CCSD(T)//ωB97X-D3(BJ) run on gaseous Co(CO)2, name: dicarbonylcobalt (remark: a large triples correction) finished: vertical IP = 7.28 eV, adiabatic ionization energy = 7.15 eV
LDA run on perovskite-phase CaTiO₃ with 1 scandium and 1 niobium co-substituted for titanium in every 8 formula units, most favorable arrangement found, cell and ions relaxed, space group P1, referred to pseudo-cubic axes a ≤ b ≤ c (remark: not checked against measurements) finished: lattice constant a = 3.786 Å, lattice constant b = 3.803 Å, c = 3.803 Å, Vf.u. = 54.74 Å3, average cation–anion–cation bond angle between linked octahedra = 151.4 °, maximum deviation from 90° of the angles between lattice vectors = 1.5 °